compound	case	functional	remark	quadrupole coupling C_Q of ¹¹⁵In [MHz]
amorphous InGaZnO4 quenched at 270 K/ps	In atom (bonded to 6 O; to 4 O without the defect; 3.00 Å from the defect) at interstitial H (charge +1; as a hydroxyl; nearest metals Zn at 2.4 Å, Zn at 2.6 Å, In at 2.7 Å, Ga at 3.0 Å and In at 3.0 Å)	LAK on r2SCAN geometries	such values missed their lab check, which had only other elements; a learned potential made the glass; includes a lasting rearrangement of the glass	-235